DFT results

HLE16 predicts that Si-site Rh in zinc-blende Si$_{0.5}$Ge$_{0.5}$ (substituted fraction x = 1/16) has a total magnetic moment per cell of 1.003 μ_B and a maximum atom-resolved spin moment of 0.258 μ_B.
PBEsol predicts that the (001) surface plane of monoclinic OsBiSe (osmium bismuth selenide) in P2$_{1}$/c, No. 14 (t$_{film}$ = 12.0 Å) has a surface formation energy of 1.19 J/m2.
HSE06 gives neutral Li at an interstitial site in trigonal C$_{5}$Si$_{3}$TaTi in P3m1, No. 156 (supercell of 40 atoms) a DOS within ~0.4 eV of E$_{F}$ of 0.143 states/eV per atom.
PBEsol predicts that Pb substituting for In (site 2 of 2) in IrIn8O8 in I4/mmm (1 in 16) (remark: doubtful) has a substitutional energy of -0.05 eV.
PBEsol predicts that a neutral Rh-on-Ga antisite defect (8-fold site) in rhombohedral CrRh$_{4}$Ga$_{3}$ intermetallic in R$\bar{3}$m, No. 166 (supercell size: 32 atoms, reference: pure elements) has an E$_{f}$ of 2.22 eV.
LDA predicts that the (010) surface plane of monoclinic BiGaSe$_{3}$ (bismuth gallium selenide) in P2$_{1}$/m, No. 11 (t$_{film}$ = 15.6 Å) (remark: doubtful: the cells may differ in a second way, such as a distortion that only some of them made, so their differences needn't come from the stated change) has a CBM depth below vacuum of 4.51 eV.
HSE06 predicts that the (100) surface of Ti3PdAl2 in Cmmm (5.7 Å film) has a work function φ of 3.87 eV.
HSE06 gives orthorhombic Cs$_{2}$PdSeTe in Pmc2$_{1}$, No. 26 (remark: doubtful: the cell and its end members may not have kept one structure) a mixing energy relative to Cs$_{2}$PdTe$_{2}$ and Cs$_{2}$PdSe$_{2}$ in the Pbam structure of 7.265 meV per atom.
PBEsol predicts that the (101) surface plane of tetragonal Sc$_{4}$Zr$_{5}$ intermetallic in I4/mmm, No. 139 (t$_{film}$ = 8.1 Å) has a DOS within ~0.2 eV of E$_{F}$ of 1.385 states/eV per atom.
r2SCAN predicts that Si-site Re in hexagonal silica in P6$_{3}$22, No. 182 (substituted fraction x = 1/12) has a lattice constant a of 5.040 Å, a c of 8.726 Å and a relative change in mean atomic volume of 2.019 %.
PBEsol+D3 predicts that the (100) surface plane of monoclinic ordered In$_{0.8}$Al$_{0.2}$P$_{0.4}$Sb$_{0.6}$ in C2, No. 5 (t$_{film}$ = 9.7 Å) has a CBM depth below vacuum of 3.31 eV.
HSE06 predicts that tetragonal BaLaAu$_{4}$ intermetallic in I$\bar{4}$m2, No. 119 has a DOS within ~0.4 eV of E$_{F}$ of 0.436 states/eV per atom.
r2SCAN gives the (10$\bar{1}$0) surface plane of hexagonal Y$_{6}$PdBi$_{2}$ intermetallic in P$\bar{6}$2m, No. 189 (t$_{film}$ = 7.2 Å) a surface formation energy of 0.85 J/m2.
optB88-vdW gives a neutral Ge-on-Se antisite in Ge2SeTe in R3m (28-atom cell) a calculated largest energy gap near the Fermi level of 0.442 eV and a calculated ε(lowest unoccupied) − ε(highest occupied) of 0.000 eV.
PBEsol predicts that the (010) surface plane of orthorhombic ordered Cd$_{0.75}$Hg$_{0.25}$O in Pmn2$_{1}$, No. 31 (t$_{film}$ = 12.7 Å) has an E$_{vac}$ − E$_{VBM}$ of 5.86 eV.
r2SCAN gives rhombohedral SrAu$_{4}$CuGa$_{2}$ intermetallic in R$\bar{3}$m, No. 166 a DOS within ~0.2 eV of E$_{F}$ of 0.369 states/eV per atom.
r2SCAN predicts that Tl-site Cd in tetragonal PdAgTl$_{2}$Cl$_{6}$ (palladium silver thallium chloride) in I4/m, No. 87 (substituted fraction x = 1/6) (remark: doubtful: the result may have an error that comes from the set-up or the analysis) has an avg. dopant–NN distance (12 neighbors) of 3.387 Å.
HSE06 predicts that O-site S (site 2 of 2) in monoclinic Sr$_{5}$CaO$_{6}$ (strontium calcium oxide) in C2/m, No. 12 (substituted fraction x = 1/24) has a lattice constant a of 6.297 Å, a b-axis lattice constant of 10.90 Å, a c of 6.294 Å, an avg. dopant–NN distance (6 neighbors) of 2.755 Å and a relative change in mean atomic volume of 2.493 %.
HSE06 predicts that C-site Ge (4-fold site) in monoclinic calcium carbide-III (substituted fraction x = 1/48) has a lattice constant a of 7.262 Å, a b-axis lattice constant of 3.845 Å, a c of 7.415 Å, an avg. dopant–NN distance of 1.734 Å and a relative change in mean atomic volume of 1.364 %.
HSE06 gives O-site Br (site 1 of 7) in monoclinic Ba$_{3}$V$_{4}$O$_{13}$ (barium vanadium oxide) in C2/c, No. 15 (substituted fraction x = 1/26) a calculated largest energy gap near the Fermi level of 2.461 eV, a calculated ε(lowest unoccupied) − ε(highest occupied) of 1.488 eV, a total magnetic moment per cell of 1 μ_B and a maximum atom-resolved spin moment of 0.376 μ_B.
optPBE-vdW predicts that Sn substituting for As (next to 1 As and 5 In) in InGaAs2 in Amm2 (1 in 24) (remark: doubtful: it includes the strain energy of another functional's geometry) has a substitutional energy of 0.29 eV.
PBEsol+DMFT predicts that Fe2NiGa in F-43m has a maximum PM-phase persistent d-shell moment of 2.379 μ_B and a highest instantaneous on-site magnetic moment of the d electrons of 2.643 μ_B.
optB88-vdW predicts that Ti-site Mo in orthorhombic ordered Zr$_{0.5}$Ti$_{0.5}$TaN$_{2}$ in Pmm2, No. 25 (substituted fraction x = 1/4) (remark: doubtful: it includes the strain energy of another functional's geometry) has a substitutional energy of 2.73 eV.
SG4 gives C substituting for B in TaMo2B2 in P4/mbm (1 in 12) a substitutional energy of 2.05 eV.